Calculated properties

| formula | symmetry | case | method | remark | quadrupole coupling eQVzz/h of ⁹¹Zr [MHz] | net spin on the atom (in its Voronoi cell) [electrons] |
|---|---|---|---|---|---|---|
| monoclinic ZrO2 | P21/c | interstitial H next to interstitial O, charge 0, spin 1/2, about C1 symmetry, nucleus: Zr with 8 O at 2.06 to 2.36 Å, 4.26 Å from the atom with the most spin | PBEsol on HSE06 geometries | this charge is never the stable one | -28.9 | 0.012 |
| HZO | #7 | N at an interstitial site, polar orthorhombic phase, Hf and Zr in alternate (001) planes, charge 0, spin 1/2, about C1 symmetry, nucleus: Zr with 7 O at 2.03 to 2.27 Å, 4.58 Å from the atom with the most spin | PBEsol on HSE06 geometries | - | 15.7 | 0.004 |